Computed values

| compound | space group | case | functional | work function Φ [eV] |
|---|---|---|---|---|
| TiMo2Si6 | C222 | (001) surface, 6.5 Å film | PBE | 4.23 |
| TiPdGe | P-62m | (10-10) surface, 13.2 Å film | r2SCAN | 4.39 |
| NiCu<sub>3</sub> (110) surface | Pmmm | d<sub>slab</sub> = 4.1 Å | PBE | 4.86 |
| W<sub>3</sub>Mo (010) surface | Immm | d<sub>slab</sub> = 6.7 Å | PBEsol | 4.89 |